First-principles data

Q: What does r2SCAN+rVV10 give for Y-doped rocksalt Zn0.67Mg0.33O with Y on 8.33% of cation sites and charge-compensating cation vacancies on 4.17% (σ = 0, single SQS configuration, Zn26Mg16Y4O48)?
A: The effective coordination number of Zn is 5.7, the mean bond length of Zn is 2.127 Å, the effective coordination number of Mg is 5.9, the mean bond length of Mg is 2.110 Å, the effective coordination number of Y is 5.8 and the mean bond length of Y is 2.224 Å.

Q: What does r²SCAN give for w-AlN:In with In at 16.7% of cation sites ((0001) film, in-plane biaxial strain +3%, a single quasi-random Al40In8N48 configuration) (remark: not checked against measurements)?
A: The static permittivity perpendicular to c (at fixed strain) is 9.12 and the static permittivity along c (at fixed strain) is 10.47.

Task: estimate the PBEsol + Landauer transport result for a junction of two fcc Cu(111) electrodes with 3 F atoms per nm² between them (bottom layer named first, in-plane close-packed rows parallel, upper lead aligned with lower lead) (remark: the same calculation in r2SCAN missed its lab check on sharp joins of pure metals; an idealized interface).
Answer: specific resistance 0.247 fΩ m², mean electron reflection probability 21.6 % and Landauer conductance per area 0.8745 ×10¹⁵ S/m²

Q: What does PBE0-D3(BJ)//ωB97X-D3(BJ) give for the Mo(CO)4 + NH3 dissociation channel of the isolated Mo(CO)4(NH3) molecule (remark: not checked against measurements)?
A: The bond dissociation energy at 0 K is 1.27 eV.

Task: estimate the HSE result for a magnesium–oxygen divacancy in periclase (MgO) (charge +1, spin 1/2, about C4v symmetry, nucleus: Mg with 6 O at 2.06 to 2.15 Å, 2.15 Å from the atom with the most spin, mean of 4 alike) (remark: the isotropic part lacks core polarization).
Answer: isotropic ²⁵Mg hyperfine coupling a 2.08 MHz and axial ²⁵Mg hyperfine coupling b (A∥ = a + 2b) -0.24 MHz

Q: What does BEEF-vdW on rescaled rev-vdW-DF2 geometries give for Pt substituting for one Mo atom at a depth of 4.6 Å in Mo(100) (remark: the same calculation in rev-vdW-DF2 missed its lab check on pure metals)?
A: The substitution energy (Pt taken from solid Pt, Mo returned to solid Mo) is 0.23 eV.

Task: estimate the r2SCAN ΔSCF result for the complex formed by a substitutional Al atom and a substitutional P atom in alpha-Ge (at the measured lattice, charge 0, atom: Ge with 3 Ge at 2.44 to 2.45 Å and 1 Al at 2.45 Å, 2.5 Å from the defect) (remark: such values missed their lab check; one k-point can split like atoms by about 0.3 eV).
Answer: core-level Ge 2p binding-energy shift (relative to the perfect crystal) -0.38 eV, initial-state part of the Ge 2p shift (relative to the perfect crystal) -0.37 eV and final-state (screening) part of the Ge 2p shift (relative to the perfect crystal) -0.01 eV

Task: estimate the r2SCAN+rVV10 result for a gain peak (mostly the symmetric C-H stretch of CH3 bonded to O) in the infrared difference spectrum (after less before, reacting groups only, field normal to the surface, 20 cm-1 line width) of the step O-H* + Hf(MeCp)2Me(OMe) → O-Hf(MeCp)2(OMe)* + CH4 on α-cristobalite SiO2(101) with a single-silanol density of 4.9 nm⁻² (cell area 1.6 nm²) (remark: not checked against measurements; the product may have lower forms).
Answer: infrared intensity gained (per cell, as that of one line of the same height) 23 km/mol

Q: What does B3LYP-D4/C-PCM give for the first intermediate in the aqueous cleavage of the Si-Ge bond of Si(OSiH3)3-GeH3 (a cluster model of SiGe under its native oxide) by HF2⁻ (3 further explicit waters, etchant at 1 mol/L, associative path; at this point: adduct)?
A: The Si-Ge distance (bond to the leaving group) is 2.397 Å, the Si-F distance (new bond) is 1.788 Å and the angle between the new bond and the bond to the leaving group is 86 degrees.

Task: estimate the HSE result for interstitial H next to interstitial H in beta-Si3N4 (space group P63/m) (in its lowest form at each charge) (remark: not checked against measurements).
Answer: lowest principal value of the elastic dipole (positive if it expands the crystal) (charge 0) -0.7 eV, middle principal value of the elastic dipole (positive if it expands the crystal) (charge 0) 2.8 eV and highest principal value of the elastic dipole (positive if it expands the crystal) (charge 0) 2.8 eV

Task: estimate the r²SCAN result for interstitial B in monoclinic HfO2 (space group P21/c) (charge -1) (remark: such values missed their lab check).
Answer: initial-state O 1s binding-energy shift from the perfect crystal (one atom 1.4 Å from the defect's centre) 1.46 eV, initial-state O 1s binding-energy shift from the perfect crystal (one atom 2.3 Å from the defect's centre) 0.00 eV, initial-state O 1s binding-energy shift from the perfect crystal (one atom 2.7 Å from the defect's centre, the lower in value of 2 sorts there) -0.50 eV, initial-state O 1s binding-energy shift from the perfect crystal (one atom 2.7 Å from the defect's centre, the higher in value of 2 sorts there) -0.24 eV, initial-state O 1s binding-energy shift from the perfect crystal (one atom 2.8 Å from the defect's centre) -0.06 eV and initial-state O 1s binding-energy shift from the perfect crystal (one atom 2.9 Å from the defect's centre, the lower in value of 2 sorts there) -0.43 eV

Q: What does PBEsol (partly with r2SCAN force constants) + T-matrix and Boltzmann transport give for Zn on the Al site in zinc-blende AlAs (defect charge -1, concentration 1e20 cm⁻³, carrier-phonon scattering not included) (remark: the same calculation in r2SCAN missed its lab check on dopants that give free carriers)?
A: The mean phonon-defect scattering rate from the mass change alone (0.5 THz) is 0.0054 ns⁻¹, the mean phonon-defect scattering rate from the mass change alone (1 THz) is 0.11 ns⁻¹, the mean phonon-defect scattering rate from the mass change alone (1.5 THz) is 0.91 ns⁻¹, the mean phonon-defect scattering rate from the mass change alone (2 THz) is 8.0 ns⁻¹, the mean phonon-defect scattering rate from the mass change alone (3 THz) is 13 ns⁻¹ and the mean phonon-defect scattering rate from the mass change alone (4 THz) is 10 ns⁻¹.

Q: What does r²SCAN give for interstitial H next to interstitial O in InGaZnO4 (space group P2/m) (with its cations ordered, net spin 0 μB at charge +1 and 1 μB at charge 0, in a metastable form at charge +1) (remark: one charge is never the lowest (negative U); one vibration describes it poorly; from an extrapolated curve; such barriers missed their lab check, and real ones can be far lower)?
A: The classical capture barrier from the configuration-coordinate curves (electron capture at charge +1) is 1.05 eV, the Marcus capture barrier (electron capture at charge +1) is 0.34 eV, the classical capture barrier from the configuration-coordinate curves (hole capture at charge 0) is 0.81 eV and the Marcus capture barrier (hole capture at charge 0) is 0.23 eV.

Q: What does HSE06 ΔSCF on r2SCAN geometries give for an In atom (neighbours O at 2.06, 2.08, 2.12, 2.12 and 2.62 Å; nearest metal Zn at 3.00 Å; 2.59 Å from the defect) at an O vacancy (charge +2; the missing O was bonded to 2 In and 1 Zn; nearest metals In at 2.6 Å, In at 2.6 Å, Zn at 2.9 Å, Ga at 3.1 Å and In at 3.5 Å) in amorphous indium gallium zinc oxide with an atomic ratio of In:Ga:Zn = 3:1:1 (remark: not checked against measurements; a learned potential made the glass; includes a lasting rearrangement of the glass; without the cell's charged background, about 0.2 eV higher per unit of positive charge)?
A: The core-level In 3d binding-energy shift (relative to its element's mean in the defect-free film) is 0.10 eV.

Q: What does r2SCAN+rVV10 give for Mg/Ta co-substituted wurtzite AlN with cation-site fractions of 25% Mg and 12.5% Ta ((0001) film, in-plane biaxial strain -1%, a single quasi-random Al30Mg12Ta6N48 configuration) (remark: not checked against measurements)?
A: The longitudinal sound speed along c at open circuit is 8.14 km/s.

Task: estimate the r2SCAN-D4//ωB97X-D3(BJ) result for the gas-phase ion-pair formation e⁻ + InH3(NCMe) → InH3⁻ + MeCN⁺ + e⁻ (NCMe: acetonitrile) (remark: not checked against measurements).
Answer: thermochemical threshold energy at 0 K 11.58 eV